Calculated properties

DFT (r2SCAN) run on WSi2 (I4/mmm), W on Si's site paired with one Si vacancy (remark: this method missed its lab check on diffusion in compounds; uses lower magnetic states in which it wasn't relaxed; may not be converged with the cell's size) finished: activation energy for diffusion in the basal plane (formation + migration), stoichiometric crystal at 300 °C = 6.65 eV